{"formula": "In in place of Al at the Σ = 5 (310) symmetric tilt grain boundary (tilt axis [001]) in θ-CuAl2", "case": "one solute atom per 0.91 nm²", "xc": "DFT (PBEsol)", "remark": "not checked against measurements", "solute binding energy at the most stable site relative to a substitutional site in bulk CuAl2, negative if bound [eV]": -0.32}